Calculated properties

La$_{2}$Co$_{2}$SnGeC (space group Cm) by r²SCAN → Bader partial charge averaged over La sites 1.53 e, Bader partial charge averaged over Co sites -0.29 e, Bader partial charge averaged over Sn sites -0.59 e, Bader partial charge averaged over Ge sites -0.71 e, Bader partial charge averaged over C sites -1.18 e
La$_{21}$Fe$_{8}$C$_{12}$Bi$_{7}$ (space group Fm$\bar{3}$m) by r²SCAN → Bader partial charge averaged over La sites 1.44 e, Bader partial charge averaged over Fe sites 0.29 e, Bader partial charge averaged over C sites -1.70 e, Bader partial charge averaged over Bi sites -1.76 e
Li$_{2}$PtO$_{3}$ (space group C2/m) by r²SCAN → Bader partial charge averaged over Li sites 0.91 e, Bader partial charge averaged over Pt sites 1.53 e, Bader partial charge averaged over O sites -1.12 e
EuCuO2 (space group R-3m) by r2SCAN+U → Bader partial charge averaged over Eu sites 2.05 e, Bader partial charge averaged over Cu sites 0.54 e, Bader partial charge averaged over O sites -1.29 e
Sr$_{4}$Bi$_{2}$N (space group I4/mmm) by r2SCAN+rVV10 → Bader partial charge averaged over Sr sites 1.37 e, Bader partial charge averaged over Bi sites -1.83 e, Bader partial charge averaged over N sites -1.84 e
Ag3S2 (space group Fdd2) by r²SCAN → Bader partial charge averaged over Ag sites 0.43 e, Bader partial charge averaged over S sites -0.64 e
SrGa$_{3}$Al$_{4}$ (space group P4/mmm) by r²SCAN → Bader partial charge averaged over Sr sites 1.36 e, Bader partial charge averaged over Ga sites -1.75 e, Bader partial charge averaged over Al sites 0.97 e
Zr$_{3}$AlO (space group Cmcm) by r²SCAN → Bader partial charge averaged over Zr sites 1.00 e, Bader partial charge averaged over Al sites -1.51 e, Bader partial charge averaged over O sites -1.49 e
Mg$_{2}$Pt$_{5}$Si (space group Pbam) by r²SCAN → Bader partial charge averaged over Mg sites 1.65 e, Bader partial charge averaged over Pt sites -0.89 e, Bader partial charge averaged over Si sites 1.14 e
V6Mo5Co (space group Immm) by r²SCAN → Bader partial charge averaged over V sites 0.70 e, Bader partial charge averaged over Mo sites -0.65 e, Bader partial charge averaged over Co sites -0.94 e
Tl3CeCl7 (space group Cm) by r2SCAN+rVV10 → Bader partial charge averaged over Tl sites 0.77 e, Bader partial charge averaged over Ce sites 2.21 e, Bader partial charge averaged over Cl sites -0.65 e
Tl2LaCeSe4 (space group P2/m) by r2SCAN+rVV10 → Bader partial charge averaged over Tl sites 0.56 e, Bader partial charge averaged over La sites 1.83 e, Bader partial charge averaged over Ce sites 1.79 e, Bader partial charge averaged over Se sites -1.19 e
C21H12 (space group R3c) by r2SCAN+rVV10 → Bader partial charge averaged over C sites -0.03 e, Bader partial charge averaged over H sites 0.05 e
Y3Mg3Cu2Au (space group P-62m) by r²SCAN → Bader partial charge averaged over Y sites 1.52 e, Bader partial charge averaged over Mg sites 1.30 e, Bader partial charge averaged over Cu sites -2.56 e, Bader partial charge averaged over Au sites -3.37 e
Cr$_{2}$(PO$_{4}$)(P$_{2}$O$_{7}$) (space group C2/c) by r2SCAN+U → Bader partial charge averaged over Cr sites 2.09 e, Bader partial charge averaged over P sites 3.90 e, Bader partial charge averaged over O sites -1.44 e
antiperovskite Co3SnC (space group Pm-3m) by r²SCAN → Bader partial charge averaged over Co sites 0.24 e, Bader partial charge averaged over Sn sites 0.49 e, Bader partial charge averaged over C sites -1.20 e
RbPuGeTe$_{3}$ (space group P2$_{1}$/m) by r2SCAN+rVV10 → Bader partial charge averaged over Rb sites 0.79 e, Bader partial charge averaged over Pu sites 1.58 e, Bader partial charge averaged over Ge sites 0.32 e, Bader partial charge averaged over Te sites -0.90 e
Ba$_{2}$Cu$_{2}$Al (space group Immm) by r²SCAN → Bader partial charge averaged over Ba sites 1.09 e, Bader partial charge averaged over Cu sites -1.24 e, Bader partial charge averaged over Al sites 0.30 e
Ca8N5 (space group F-43m) by r²SCAN → Bader partial charge averaged over Ca sites 1.35 e, Bader partial charge averaged over N sites -2.05 e
Hf$_{10}$Ga$_{3}$Sb$_{3}$ (space group P$\bar{6}$2m) by r²SCAN → Bader partial charge averaged over Hf sites 1.03 e, Bader partial charge averaged over Ga sites -1.62 e, Bader partial charge averaged over Sb sites -1.81 e
Y$_{3}$NiPt$_{2}$Zn$_{3}$ (space group P$\bar{6}$2m) by r²SCAN → Bader partial charge averaged over Y sites 1.71 e, Bader partial charge averaged over Ni sites -0.93 e, Bader partial charge averaged over Pt sites -1.84 e, Bader partial charge averaged over Zn sites -0.18 e
ZrCuZn (space group Immm) by r²SCAN → Bader partial charge averaged over Zr sites 1.23 e, Bader partial charge averaged over Cu sites -0.72 e, Bader partial charge averaged over Zn sites -0.51 e
Dy-211 (BaDy$_{2}$CuO$_{5}$) by r2SCAN+U → Bader partial charge averaged over Ba sites 1.54 e, Bader partial charge averaged over Dy sites 2.14 e, Bader partial charge averaged over Cu sites 1.07 e, Bader partial charge averaged over O sites -1.38 e
Ba$_{2}$Ce$_{3}$S$_{8}$ (space group C2/m) by r2SCAN+rVV10 → Bader partial charge averaged over Ba sites 1.54 e, Bader partial charge averaged over Ce sites 1.97 e, Bader partial charge averaged over S sites -1.12 e
Mg$_{3}$Pt$_{3}$In$_{2}$ (space group P6$_{3}$/mcm) by r²SCAN → Bader partial charge averaged over Mg sites 1.58 e, Bader partial charge averaged over Pt sites -1.99 e, Bader partial charge averaged over In sites 0.62 e
LuTe$_{3}$ (space group Cmcm) by r2SCAN+rVV10 → Bader partial charge averaged over Lu sites 1.78 e, Bader partial charge averaged over Te sites -0.59 e
In$_{2}$Ge$_{2}$O$_{7}$ (space group Fd$\bar{3}$m) by r²SCAN → Bader partial charge averaged over In sites 2.02 e, Bader partial charge averaged over Ge sites 2.57 e, Bader partial charge averaged over O sites -1.31 e
cubic perovskite KVF$_{3}$ by r2SCAN+U → Bader partial charge averaged over K sites 0.90 e, Bader partial charge averaged over V sites 1.61 e, Bader partial charge averaged over F sites -0.84 e
Cr$_{2}$FeGe (space group Ama2) by r²SCAN → Bader partial charge averaged over Cr sites 0.45 e, Bader partial charge averaged over Fe sites 0.02 e, Bader partial charge averaged over Ge sites -0.92 e
Rb3Rh2H9 (space group P63/mmc) by r²SCAN → Bader partial charge averaged over Rb sites 0.82 e, Bader partial charge averaged over Rh sites 0.18 e, Bader partial charge averaged over H sites -0.32 e
NiZrF$_{6}$ (space group Fm$\bar{3}$m) by r2SCAN+U → Bader partial charge averaged over Ni sites 1.57 e, Bader partial charge averaged over Zr sites 2.91 e, Bader partial charge averaged over F sites -0.75 e
Sr$_{3}$Mg$_{7}$Ag$_{2}$ (space group R$\bar{3}$m) by r²SCAN → Bader partial charge averaged over Sr sites 1.22 e, Bader partial charge averaged over Mg sites 0.28 e, Bader partial charge averaged over Ag sites -2.81 e